crystal, symmetry, system, theory, result
RaAuOF, P4/nmm, -, HSE06, calculated bandgap 0.59 eV
europium ruthenium iridium germanide (EuRuIrGe2), F222, -, HSE06, volume per atom 18.6 Å³ per atom
zirconium tungsten molybdenum nitride (ZrWMoN2), Cc, -, r²SCAN, D(E) averaged from about 0.2 eV below to about 0.2 eV above EF 0.380 states/eV per atom
sphalerite ZnSe, -, uniaxial strain ε = +1.5% along [110], mBEEF, strain-induced change in total energy -0.457 meV atom⁻¹; tension-positive uniaxial stress 1.010 GPa
Na2CsSbSeS3, Cm, -, r²SCAN, volume per atom 30.9 Å³ per atom
Cd2InN, R-3m, -, HSE06, volume per atom 19.0 Å³ per atom
calcium silver gallium telluride (Ca2AgGaTe4), I-42m, -, PBEsol, electron band mass 0.18 m₀
intermetallic W3Ru, Immm, -, r²SCAN, ΔEf 0.16 eV atom⁻¹